With PBEsol ΔSCF on r2SCAN+rVV10 geometries, we obtain for a Cl atom (bonded to B, and to Zr of the surface; one of 2 alike) of intact adsorbed BCl3 on hydroxyl-covered monoclinic ZrO2(-111) with a bridging OH density of 4.5 × 10¹⁴ cm⁻² (adsorption density 0.75 nm⁻²) (remark: not checked against measurements; a bond of the surface opens) a Cl 2p3/2 binding energy minus that of Cl bonded to B in gaseous BCl3 of -2.39 eV.